Calculated properties

Task: estimate the r2SCAN meta-GGA result for the ordered Hf0.25Zr0.75O2 (-111) surface (P1).
Answer: γ_surf 1.37 J m-2

Q: What does r2SCAN, from the Fermi surface give for NdIr3Si2 (Imma)?
A: The average Drude plasma frequency is 3.49 eV.